According to TPSS, BaSn in P6₃/mmc (remark: doubtful) has a density of states within about 0.2 eV of the Fermi level of 1.002 states/eV per atom and a mean Fermi velocity of 4.102 10⁵ m/s. According to DFT-PBEsol, Co₄Ag₃Al in Cm (no spin) has a density of states within about 0.2 eV of the Fermi level of 1.425 states/eV per atom and an energy relative to the ferromagnetic start of 125.9 meV per Co atom. According to r²SCAN+rVV10, Ru2Ta2C3 in C2/m has a density of states within about 0.2 eV of the Fermi level of 0.336 states/eV per atom. At the DFT (LDA) level, Mn₂Co₄AlGe in P4/mmm shows a density of states within about 0.2 eV of the Fermi level of 0.419 states/eV per atom, a spin polarisation near the Fermi level of 93.62 % and a largest spin moment on one atom of 2.726 μB. At the DFT-r2SCAN level, La2NiLiSn4 in Amm2 (on the lattice of La2NiLiGe4) shows a density of states within about 0.2 eV of the Fermi level of 0.316 states/eV per atom. At the DFT-r2SCAN level, Ge2MoTe4 in C2/m shows a density of states within about 0.2 eV of the Fermi level of 0.327 states/eV per atom. According to DFT-HSE06, VMo₂ in I4/mmm has a density of states within about 0.2 eV of the Fermi level of 0.368 states/eV per atom and a mean Fermi velocity of 8.551 10⁵ m/s. According to WC, CuCdGe₂As₄ in I4̄ (+2.4% biaxial strain in the (001) plane) (remark: doubtful: the average over energy may be far from the value at the Fermi level itself, and can even change the other way) has a density of states within about 0.2 eV of the Fermi level of 0.475 states/eV per atom. At the DFT-r2SCAN level, SrTeSe₂ in P4mm (remark: doubtful: the k-mesh, or the interpolation on it, may be too coarse) shows a density of states within about 0.2 eV of the Fermi level of 0.014 states/eV per atom. At the rev-vdW-DF2 level, WTiS₂Se₂ in P6̄m2 shows a density of states within about 0.2 eV of the Fermi level of 0.447 states/eV per atom. At the DFT-r2SCAN level, Mn₂Fe₂Pt₃ in Imm2 (remark: doubtful: it relaxed to a cell whose proportions differ from the given one's by over 8%) shows a density of states within about 0.2 eV of the Fermi level of 0.563 states/eV per atom, a spin polarisation near the Fermi level of -19.98 % and a largest spin moment on one atom of 3.889 μB. According to r²SCAN+D3(BJ), Ti3S3Se2Te in P3m1 has a density of states within about 0.2 eV of the Fermi level of 0.518 states/eV per atom. At the DFT-PBEsol level, Mn6FeInO2 in Fm-3m (-2.4% biaxial strain in the (001) plane) shows a density of states within about 0.2 eV of the Fermi level of 0.755 states/eV per atom, a spin polarisation near the Fermi level of -9.94 %, a largest spin moment on one atom of 2.920 μB, an energy relative to the unstrained cell of 8.167 meV/atom and a mean in-plane stress, positive in tension of -4.620 GPa. According to DFT (LDA), TiSe2 in R-3m (at 4 GPa) has a density of states within about 0.2 eV of the Fermi level of 0.361 states/eV per atom and a mean Fermi velocity of 4.355 10⁵ m/s. At the optPBE-vdW level, Ru₅Ge in Cmmm shows a density of states within about 0.2 eV of the Fermi level of 1.074 states/eV per atom. At the DFT-r2SCAN level, ScPt5In2 in I4/mmm (-1.5% biaxial strain in the (001) plane) shows a density of states within about 0.2 eV of the Fermi level of 0.293 states/eV per atom, an energy relative to the unstrained cell of 5.123 meV/atom and a mean in-plane stress, positive in tension of -3.322 GPa. According to DFT-PBEsol, Co3Ni3Pd2 in Pmmm has a density of states within about 0.2 eV of the Fermi level of 1.270 states/eV per atom, a spin polarisation near the Fermi level of -76.77 % and a largest spin moment on one atom of 1.834 μB. According to vdW-DF2, Ta2MoS2Se4 in P3m1 has a density of states within about 0.2 eV of the Fermi level of 0.636 states/eV per atom. At the WC level, CaPd₂SiP in I4mm shows a density of states within about 0.2 eV of the Fermi level of 0.449 states/eV per atom. At the DFT-PBEsol level, Ir₃Ge₄ in R3̄m shows a density of states within about 0.2 eV of the Fermi level of 0.366 states/eV per atom. According to DFT-r2SCAN, Ti₅ZnSn₂ in I4/mmm has a density of states within about 0.2 eV of the Fermi level of 1.001 states/eV per atom. According to DFT (LDA), CTe₂ in P4₂/mnm (at 3 GPa) (remark: doubtful: it relaxed to a cell whose proportions differ from the given one's by over 8%) has a density of states within about 0.2 eV of the Fermi level of 0.109 states/eV per atom. At the M06-SX level, NbWB₂ in Amm2 shows a density of states within about 0.2 eV of the Fermi level of 0.265 states/eV per atom and a mean Fermi velocity of 8.276 10⁵ m/s. At the PBEsol+SOC level, CmO₂ in Fm3̄m (-1.5% biaxial strain in the (111) plane) (remark: doubtful) shows a density of states within about 0.2 eV of the Fermi level of 0.574 states/eV per atom.